aqueous [Zn(C7H6N2)(OH)(H2O)2]⁺, tetrahedral, singlet, ligand bound by 1 ring N, protonated at ring N; ligand, in any protonation state: benzimidazole by B3LYP-D4/C-PCM with no outer waters => bond length from Zn to the ligand's ring N 1.990 Å, bond length from Zn to hydroxide 1.888 Å, shortest bond length from Zn to water 2.084 Å, longest bond length from Zn to water 2.089 Å